crystal  space group  method  result
BaSb2O4  C2/m, No. 12  r2SCAN+rVV10 shifted to the HSE06 gap  RI at 589 nm (33° from the c axis) 1.96; refractive index n at 28° from [100] (λ = 589 nm) 1.97; nb(589 nm) 2.08
Ba3AgNb2O9  C2/m  r2SCAN shifted to the HSE06 gap  computed onset–gap separation (E_onset − E_gap) 0.19 eV; threshold energy for direct absorption of 10 per micrometer 2.28 eV; α at 589 nm (direct transitions only) 0.00 per μm; ideal solar conversion efficiency of a 0.5 micron thick PV cell without phonon-assisted absorption 15.4 %
AgNa6Cl8  Fm-3m, No. 225  DFT-r2SCAN  average QTAIM atomic volume of Na 9.1 Å^3; average QTAIM atomic volume of Ag 16.7 Å^3; average QTAIM atomic volume of Cl 34.0 Å^3
Sc2SeS  R3m  DFT-r2SCAN  plasmonic quality factor −ε1/ε2 at 633 nm 0.63; solar absorptance at zero transmittance 49 %; VLT (10 nm film) 54 %; width of the energy range where the principal components of Re ε differ in sign 0.00 eV; mean imaginary part of the interband dielectric function from 800 to 2500 nm 37